Nd4MnOSe6 (space group P63mc) by r²SCAN => elastic constant (C11) 111 GPa, elastic constant (C12) 55.1 GPa, elastic constant (C13) 45.7 GPa, elastic constant (C33) 129 GPa, elastic constant (C44) 28.0 GPa